First-principles data

| compound | symmetry | system | theory | remark | result | observed |
|---|---|---|---|---|---|---|
| FeSc2SiGe | Imm2 | - | MACE-MPA-0 (machine-learned potential) | - | mixing energy relative to FeSc2Si2 and FeSc2Ge2 in the Immm structure 12.77 meV per atom | - |
| hcp elemental iron | P63/mmc | - | DFT-LDA | - | DOS near E_F (about ±0.4 eV) 1.294 states/eV per atom | - |
| cinnabar (mercury(II) sulfide) | - | Si_Hg, 1 in 12 | HISS | doubtful | calculated largest energy gap near the Fermi level 0.959 eV | undoped HgS (hexagonal, P3121): band gap = 2.0 eV (300 K) |
| ordered In2Si0.5Ge0.5O | C2 | - | DFT (PBEsol) | - | V/N 21 Å³/atom | - |
| Cs2RbNbOF5 | I4mm | - | HISS | doubtful: the average over energy may be far from the value at the Fermi level itself, and can even change the other way | DOS near E_F (about ±0.2 eV) 0.552 states/eV per atom | - |
| BaPdSi3 | I4mm | Bi_Si (5-fold site), 1 in 15 | r2SCAN meta-GGA | - | unit-cell edge length a 4.480 Å; c 10.29 Å; ⟨d_NN⟩ (dopant site, 5-fold coordination) 2.903 Å; atomic volume change ΔΩ/Ω_0 3.518 % | - |
| Bi4SeS3Cl4 | Pm | - | r2SCAN+D4 | - | formation energy -0.8 eV per atom | - |
| NiAs-type titanium monosulphide | - | - | r2SCAN+rVV10 | - | DOS near E_F (about ±0.4 eV) 0.587 states/eV per atom | - |